Computed values

crystal & symmetry & case & theory & remark & result \\
\hline
M-phase (P21/c) Hf$_{0.5}$Zr$_{0.5}$O$_2$ (100) film with 6 layers of metal ions and vacuum on both sides & - & Hf/Zr alternating plane by plane, after adsorption of 2 H$_2$O per side per 27 Å² cell & r2SCAN+rVV10 & the same calculation in HSE06 missed its lab check; sensitive to the arrangement of H; the k-mesh can miss a band edge & E$_{vac}$ − E$_{VBM}$(bulk) averaged over both surfaces 6.76 eV \\
alpha-Si3N4 & P31c & Pt on Si's site, on the 6c site with 4 N neighbours at a mean 1.74 Å, with the pure elements as reservoirs & HSE & a hybrid suits this metal reservoir poorly; not checked against measurements & formation energy (E$_F$ = E$_g$/2) 7.73 eV; ground-state defect charge for E$_F$ − E$_V$ = E$_g$/2 -1 e; formation energy at the VBM for charge state +2 6.79 eV; formation energy at the VBM for charge state +1 7.07 eV; formation energy at the VBM for charge state 0 8.32 eV; formation energy at the VBM for charge state -1 10.80 eV \\
the gas-phase dissociation SiMe2(vinyl)⁻ → SiMe(vinyl) + CH3⁻ & - & - & ωB97M-V//ωB97X-D3(BJ) & not checked against measurements & dissociation energy (T = 0 K) 3.52 eV \\
reaction C2H4* → 2 CH2* on Si/Ti-terminated C54-TiSi2(131) (axes a < b < c) & - & - & harmonic transition-state theory on rev-vdW-DF2 & this method missed its lab check on barriers & log10 of the forward rate constant in s⁻¹ at 200 °C -0.2; log10 of the forward rate constant in s⁻¹ at 300 °C 2.2; log10 of the forward rate constant in s⁻¹ at 400 °C 3.9; lg(k$_{rev}$/s⁻¹) at 300 °C, site-normalised, unit coverages -1.7; log10 of the reactive sticking probability at 300 °C -3.7 \\
reaction of AlH(CH$_3$)$_2$ with SiHCl$_3$ to form AlH(SiCl$_3$)(CH$_3$) and CH$_4$ in the gas phase & - & - & ωB97M-V//ωB97X-D3(BJ) & not checked against measurements & Δ‡H at 298 K (singlet PES, referenced to separated reactants) 125.2 kJ/mol \\
an isolated pair of neutral K and Sc atoms & - & lowest electronic state found, head-on collision, by centre-of-mass energy & scalar-relativistic r2SCAN & not checked against measurements & distance of closest approach r$_0$ at E = 1 eV 2.246 Å; distance of closest approach r$_0$ at E = 3 eV 1.949 Å; distance of closest approach r$_0$ at E = 10 eV 1.612 Å; distance of closest approach r$_0$ at E = 30 eV 1.303 Å; distance of closest approach r$_0$ at E = 100 eV 0.965 Å; distance of closest approach r$_0$ at E = 300 eV 0.721 Å \\
reaction Hdmap* → dmap* + H* on Al-terminated θ-CuAl2(001) & - & Hdmap: 1-dimethylamino-2-propanol, dmap: 1-dimethylamino-2-propoxide & harmonic transition-state theory on r2SCAN+rVV10//rev-vdW-DF2 & the same calculation in rev-vdW-DF2 missed its lab check on barriers & log10 of the forward rate constant in s⁻¹ at 200 °C 11.7; log10 of the forward rate constant in s⁻¹ at 300 °C 11.9; log10 of the forward rate constant in s⁻¹ at 400 °C 12.1; lg(k$_{rev}$/s⁻¹) at 300 °C, site-normalised, unit coverages -1.6; log10 of the reactive sticking probability at 300 °C 0.0 \\
sapphire (Al$_2$O$_3$) & - & Fe incorporated on the Al sublattice, charge +2, spin 3/2, about C3 symmetry, nucleus: O with 3 Al at 1.90 to 2.03 Å and 1 Fe at 1.91 Å, 1.91 Å from the atom with the most spin, mean of 3 alike & HSE & - & smallest-magnitude principal value of the ¹⁷O hyperfine tensor -5.38 MHz; ¹⁷O principal hyperfine coupling constant (middle by magnitude) 6.19 MHz; oxygen-17 hyperfine interaction tensor eigenvalue farthest from zero -8.46 MHz; core spin-polarisation contribution to A$_{iso}$(¹⁷O) -2.19 MHz \\
adsorbed CF$_3$C(O)O on Ru(0001) & - & - & rev-vdW-DF2 & this method missed its lab check & ΔE$_f$ [H$_2$O(g)/CH$_4$(g)/HF(g)/H$_2$(g) reference] 3.28 eV \\
β-phase Ga$_2$O$_3$ (C2/m) at a doping level of 1.6×10²¹ cm⁻³ (Hf substituting for 4.17% of the Ga atoms) & - & periodically repeated neutral dopants, site with 6 O neighbors and point symmetry m, r2SCAN lattice constants of the pristine host, no SOC & HSE06 on r2SCAN geometries & not checked against measurements & v$_{doped}$/v$_{undoped}$ (band velocity at the Fermi surface, supercell folding corrected) 1.02; retained spectral weight (unfolded band, Fermi surface) 97 %; contribution of hafnium orbitals to the band on the Fermi surface (FS) 0.8 %; fraction of the band on the replaced host atom prior to doping, at the Fermi surface 2.1 % \\
sinoite (Si$_2$N$_2$O) & - & Al incorporated on the Si sublattice next to a N vacancy, charge -1, spin 1/2, about C1 symmetry, nucleus: Al with 1 O at 1.73 Å and 2 N at 1.85 to 1.86 Å, part of the defect, 2.69 Å from the atom with the most spin & r2SCAN on HSE06 geometries & - & quadrupole coupling constant C$_Q$(²⁷Al) 6.78 MHz; net unpaired spin inside the atomic Voronoi polyhedron 0.095 electrons \\
isolated neutral V–Rb diatomic system & - & lowest state identified, spin-unrestricted SCF & scalar-relativistic r2SCAN & - & twice the total spin projection (2S_z) at 0.25 Å 0.00; twice the total spin projection (2S_z) at 0.3 Å 2; twice the total spin projection (2S_z) at 0.35 Å 2; twice the total spin projection (2S_z) at 0.4 Å 2; twice the total spin projection (2S_z) at 0.45 Å 2; twice the total spin projection (2S_z) at 0.5 Å 2 \\
Cu2O(100) with 5.6 bridging OH per nm² (a model of copper's native oxide) & - & HfCl4 adsorbed on a full inhibitor layer of butylphosphonic acid (bound by BuPO3H2 + OH* → PC4H10O3* + H2O; 5.6 per nm²), less one molecule per cell,, 1.43 nm² cell & transition-state theory on HSE06-D3(BJ)//r2SCAN+rVV10 & not checked against measurements; the adsorbed precursor has a lower state, perhaps behind a barrier; the reference layer relaxed to a lower form; with estimated vibrations & E$_a$(molecular desorption, 250 °C) in the Arrhenius rate law 0.49 eV; log10(k$_{des}$/s⁻¹) for molecular desorption at 150 °C 10.6; log10(k$_{des}$/s⁻¹) for molecular desorption at 250 °C 11.8; log10(k$_{des}$/s⁻¹) for molecular desorption at 350 °C 12.5 \\
amorphous In-Zn oxide (In:Zn = 1:3) & - & O atom (neighbours Zn at 1.93 Å (which has 4 O), Zn at 1.94 Å (4 O), Zn at 2.05 Å (4 O), In at 2.26 Å (5 O)), defect-free, quenched sample 1, 1 eV broadening, energy scale calibrated to ZnO's measured peak & r2SCAN with a full core hole & such values missed their lab check; a learned potential made the glass & oxygen K-edge XAS onset (0.25 Mb cross-section threshold) 531.88 eV; center of mass of the O K-edge XAS spectrum between 528 and 548 eV 538.88 eV; location of the 1st of 3 maxima in the O K-edge absorption cross-section 535.7 eV; energy of the 2nd of 3 peaks in the O K-edge XANES 537.3 eV; oxygen K-edge NEXAFS peak position (3rd peak out of 3) 545.8 eV \\
wurtzite GaN & - & Ru incorporated on the Ga sublattice, μ$_{tot}$(q = +2) = 1 μB, μ$_{tot}$(q = +1) = 0 μB & HISS & this method missed its lab check & double donor level (2+/+) above E$_v$ 0.60 eV; double donor level (2+/+) below E$_c$ 3.46 eV \\
nitrogen substituted for oxygen at the 180° domain wall on the (11$\bar{2}$0) plane of LiNbO$_3$ (space group R3c) & - & Y domain wall, defect in charge state -1 at fractional (0.625, 0.875, 0.25) of the non-polar rhombohedral parent cell, 82 Å² of wall area per defect & PBEsol on r2SCAN+rVV10 geometries & not checked against measurements & intrinsic domain-wall motion barrier (no defect) for the same wall area 0.172 eV \\
second transition state in the aqueous cleavage of the Si-N bond of Si(OH)3-NHSiF3 (a cluster model of silicon nitride) by acid hydrolysis with H3O⁺ & - & 3 further explicit waters, etchant at 1 mol/L, associative path; at this point: Si-N breaks and H transfer & B3LYP-D4/C-PCM & - & Si(central)–N(leaving) bond length 2.268 Å; unsigned wavenumber of the imaginary mode 488 cm⁻¹ \\
the gas-phase dissociation CrOF3 → CrOF2 + F & - & - & PBE0-D3(BJ)//ωB97X-D3(BJ) & not checked against measurements & bond dissociation energy (BDE) at 0 K 3.42 eV \\
gaseous TiCl3(SMe) & - & name: trichloro(methanethiolato)titanium & PBE0-D3(BJ)//ωB97X-D3(BJ) & not checked against measurements & VIE 9.61 eV; adiabatic ionization energy 9.14 eV; vertical electron affinity (VEA) 2.13 eV; electron affinity E(optimized neutral) − E(optimized anion) 2.61 eV; E(neutral) − E(anion) at the anion's equilibrium geometry 2.94 eV \\
WSi$_2$ & I4/mmm, #139 & solute Pt atoms, chemical potentials bounded by the elemental phases or spontaneous vacancy formation, competing compounds not considered & RPBE on r2SCAN geometries & the same calculation in r2SCAN missed its lab check; may not be converged with the cell's size; this route is in doubt & equilibrium E$_a$ for W-vacancy-assisted diffusion from the ground-state site, W-rich 9.25 eV; equilibrium activation energy for diffusion by the Si vacancy mechanism, relative to its most stable site (W-rich limit) 1.97 eV; equilibrium activation energy for diffusion by the W vacancy mechanism, relative to its most stable site (Si-rich limit) 7.75 eV; equilibrium E$_a$ for Si-vacancy-assisted diffusion from the ground-state site, Si-rich 3.20 eV \\
surface dissociation step H$_2$(ad) → 2 H(ad) on molybdenum(321) with a pre-existing silicon coverage of 16.2 atoms per nm² & - & surface cell area 1.11 nm² & optB88-vdW//rev-vdW-DF2 & the same calculation in rev-vdW-DF2 missed its lab check on clean surfaces' barriers & transition-state energy relative to the adsorbed reactant 0.75 eV; reverse reaction barrier with respect to separately adsorbed products 1.02 eV; transition-state energy referenced to the vapor-phase reactant 0.66 eV \\
CH$_2$F$_2$/NiSi(010) adsorption system, bare substrate, Pnma axes with b < a and b < c & - & undissociated, 0.89 molecules/nm² & rev-vdW-DF2 & not checked against measurements; the thin slab distorts; the surface is metastable, as it has a lower form; at best metastable, as a reacted form is lower in r2SCAN+rVV10 & adsorption energy, negative when adsorption is favourable -0.19 eV \\
cubic Y2O3 & Ia-3 & Si on Y's site next to a vacancy of Y, charge -2, C1 symmetry, local vibrational mode: the 4th highest of 4, mainly a stretch of O-Si & r²SCAN & its lab check passed, but had no case like this & harmonic frequency ω 743 cm⁻¹; harmonic LVM frequency ω with ³⁰Si instead of ²⁸Si as the defect Si atom 739 cm⁻¹; harmonic vibrational frequency with ¹⁸O substituted for ¹⁶O at an O site 1.69 Å from the defect Si atom 722 cm⁻¹ \\
cleavage of fluorine from surface-bound SiHF$_3$, with SiHF$_2$ and F both staying adsorbed, on Mo$_3$Si(110) terminated by silicon & - & - & harmonic transition-state theory on optB88-vdW//rev-vdW-DF2 & the same calculation in rev-vdW-DF2 missed its lab check on barriers & log10 of the forward rate constant in s⁻¹ at 200 °C 5.6; log10 of the forward rate constant in s⁻¹ at 300 °C 6.9; log10 of the forward rate constant in s⁻¹ at 400 °C 7.9; lg(k$_{rev}$/s⁻¹) at 300 °C, site-normalised, unit coverages 6.6; log10 of the reactive sticking probability at 300 °C -3.4 \\